Cu2SSe (P3m1, #156) (-1.5% isotropic strain within the (0001) plane) was studied in PBEsol, where its lattice parameter a equals 3.749 Å, its lattice constant c equals 17.00 Å, its D_calc equals 5.731 g/cm3, its ⟨dNN⟩ equals 2.261 Å, its shortest S–neighbor distance in the first coordination shell equals 2.118 Å and its distance from S to its farthest first-shell neighbor equals 2.288 Å.

IrPdCo2Ge4 (Pm, #6) was studied in PET-OMat-S (machine-learned potential), where its minimum optical phonon frequency ω_min at the Γ point (imaginary modes negative) equals 80.54 1/cm.

hexagonal WC (P-6m2) (-1% biaxial strain in the (0001) plane) was studied in PBE, where its computed band gap equals 0.00 eV. As measured, unstrained WC (P-6m2) has a band gap of 0 eV (a metal, no gap).

LiCSe2 (P21/c, #14) was studied in PBEsol, where its D_calc equals 3.671 g/cm3, its ⟨dNN⟩ equals 1.933 Å, its lattice parameter a equals 4.291 Å, its lattice parameter b equals 5.677 Å, its lattice constant c equals 13.82 Å and its interaxial angle β in the conventional cell equals 108.0 degrees.

Within LDA, Sr2CaTi3O9 (Cmmm) is found to have a lattice parameter a of 5.439 Å, a lattice parameter b of 16.30 Å, a lattice constant c of 3.845 Å, a D_calc of 4.899 g/cm3 and a ⟨dNN⟩ of 2.076 Å.

Within PBEsol, Cs2Cu2TiSe4 (P42/mcm, #132) (-2% isotropic strain within the (001) plane) is found to have an energy difference ΔE with respect to the unstrained lattice of 4.694 meV/atom and an average of the two in-plane principal stresses (tension taken as positive) of -1.358 GPa.

Within PBEsol, Ba2SrTi3O9 (Cmmm, #65) ((001) in-plane biaxial strain of +3%, no out-of-plane cell relaxation) is found to have an energy difference ΔE with respect to the unstrained lattice of 26.84 meV/atom and an average of the two in-plane principal stresses (tension taken as positive) of 10.89 GPa.

GaAlN2 (R3m, #160) was studied in GLLB-SC, where its computed band gap equals 4.10 eV.